Hf4Cu2S (C2/m)
functional: r2SCAN
elastic constant C44: 72.0 GPa
elastic constant C55: 70.7 GPa
elastic constant C66: 101 GPa
elastic constant C15: 3.9 GPa
elastic constant C25: 13.2 GPa
elastic constant C35: -8.2 GPa

monoclinic Ca1 P3 (C2/m, no. 12)
functional: r2SCAN
remark: elastically unstable
elastic constant C46: 14.4 GPa

Sc5ZrAl6 (Immm)
functional: r2SCAN
elastic constant C44: 92.7 GPa
elastic constant C55: 9.9 GPa
elastic constant C66: 91.4 GPa

orthorhombic Co1 Mg4 Sn1 (Immm, no. 71)
functional: r2SCAN
elastic constant C11: 113 GPa
elastic constant C12: 20.5 GPa
elastic constant C13: 19.5 GPa
elastic constant C22: 71.3 GPa
elastic constant C23: 38.8 GPa
elastic constant C33: 116 GPa

orthorhombic Cd2 S3 Zn1 (Imm2, no. 44)
functional: r2SCAN
elastic constant C44: 31.8 GPa
elastic constant C55: 31.1 GPa
elastic constant C66: 11.9 GPa

monoclinic Cs1 F7 Sb2 (C2/c, no. 15)
functional: r2SCAN
elastic constant C46: 3.1 GPa

rhombohedral Ba1 Ca1 O8 Se2 (R-3, no. 148)
functional: r2SCAN
elastic constant C15: -2.5 GPa

La2MgAu4Ga3 (P-4m2)
functional: r2SCAN
elastic constant C11: 139 GPa
elastic constant C12: 50.7 GPa
elastic constant C13: 81.0 GPa
elastic constant C33: 120 GPa
elastic constant C44: 31.9 GPa
elastic constant C66: 20.9 GPa

cubic Au3 Ca1 Ga1 (Pa-3, no. 205)
functional: r2SCAN
elastic constant C11: 97.7 GPa
elastic constant C12: 54.9 GPa
elastic constant C44: 37.8 GPa

TaPt5 (Cmmm)
functional: r2SCAN
elastic constant C11: 364 GPa
elastic constant C12: 229 GPa
elastic constant C13: 216 GPa
elastic constant C22: 361 GPa
elastic constant C23: 218 GPa
elastic constant C33: 356 GPa

monoclinic Ba1 In2 O14 P4 (C2/c, no. 15)
functional: r2SCAN
elastic constant C46: 10.5 GPa

orthorhombic Ca1 Co2 F8 Mg1 (Cmmm, no. 65)
functional: r2SCAN+U
elastic constant C11: 194 GPa
elastic constant C12: 18.8 GPa
elastic constant C13: 84.2 GPa
elastic constant C22: 187 GPa
elastic constant C23: 61.8 GPa
elastic constant C33: 191 GPa

C4H13NO6P2Zn (P-1)
functional: r2SCAN+rVV10
elastic constant C11: 44.4 GPa
elastic constant C12: 14.0 GPa
elastic constant C13: 16.0 GPa
elastic constant C22: 52.4 GPa
elastic constant C23: 31.3 GPa
elastic constant C33: 39.3 GPa

triclinic F4 Ni1 Sn1 (P-1, no. 2)
functional: r2SCAN+U
elastic constant C24: 7.1 GPa
elastic constant C25: 8.3 GPa
elastic constant C26: 4.7 GPa
elastic constant C34: 0.7 GPa
elastic constant C35: 15.8 GPa
elastic constant C36: 2.3 GPa

monoclinic S (Cc, no. 9)
functional: r2SCAN+rVV10
remark: elastically unstable
elastic constant C46: 5.0 GPa

Li3TaO4 (C2/m)
functional: r2SCAN
elastic constant C46: 39.4 GPa

AgSbTe (C2/m)
functional: r2SCAN+rVV10
elastic constant C44: 23.6 GPa
elastic constant C55: 28.2 GPa
elastic constant C66: 10.4 GPa
elastic constant C15: 11.3 GPa
elastic constant C25: -14.0 GPa
elastic constant C35: 7.3 GPa

monoclinic Mn1 Te5 Zn4 (Cm, no. 8)
functional: r2SCAN+rVV10
elastic constant C11: 88.1 GPa
elastic constant C12: 27.5 GPa
elastic constant C13: 35.1 GPa
elastic constant C22: 83.1 GPa
elastic constant C23: 37.5 GPa
elastic constant C33: 79.0 GPa

tetragonal Au1 Ga2 Zr2 (P4/mbm, no. 127)
functional: r2SCAN
elastic constant C11: 240 GPa
elastic constant C12: 82.6 GPa
elastic constant C13: 93.3 GPa
elastic constant C33: 198 GPa
elastic constant C44: 107 GPa
elastic constant C66: 91.7 GPa

Sr2IrCuN (P4/mmm)
functional: r2SCAN
elastic constant C11: 115 GPa
elastic constant C12: 21.3 GPa
elastic constant C13: 32.5 GPa
elastic constant C33: 368 GPa
elastic constant C44: 24.1 GPa
elastic constant C66: 21.8 GPa

monoclinic C3 F2 La6 (C2/m, no. 12)
functional: r2SCAN
elastic constant C44: 29.3 GPa
elastic constant C55: 31.0 GPa
elastic constant C66: 42.1 GPa
elastic constant C15: -5.5 GPa
elastic constant C25: 5.6 GPa
elastic constant C35: -0.5 GPa

monoclinic C1 La2 Ru2 Zn2 (C2/m, no. 12)
functional: r2SCAN
elastic constant C44: 57.6 GPa
elastic constant C55: 28.3 GPa
elastic constant C66: 29.8 GPa
elastic constant C15: 13.7 GPa
elastic constant C25: 6.1 GPa
elastic constant C35: -11.6 GPa

monoclinic C26H39Cl2N2O4Sc (C2, no. 5)
functional: r2SCAN+rVV10
elastic constant C46: -0.7 GPa

trigonal Mg1 O6 Pd1 Te1 (P-31c, no. 163)
functional: r2SCAN
elastic constant C11: 308 GPa
elastic constant C12: 114 GPa
elastic constant C13: 71.1 GPa
elastic constant C33: 152 GPa
elastic constant C44: 59.3 GPa
elastic constant C15: -13.2 GPa